Computed values

Calculations on Ni$_{2}$SnPbO$_{6}$ (nickel tin lead oxide) [R3] with MACE-MPA-0 (machine-learned potential) (remark: doubtful: the cell and its end members may not have kept one structure) yield a ΔE$_{mix}$ vs. R-3 NiSnO$_{3}$ and R-3 NiPbO$_{3}$ of -124.2 meV per atom.